First-principles data

Formula	Symmetry	Method	Softest optical mode frequency at q = 0 (negative if unstable) [cm-1]
CoAuCu2Sn4	P2/m	MACE-MPA-0 (machine-learned potential)	45.70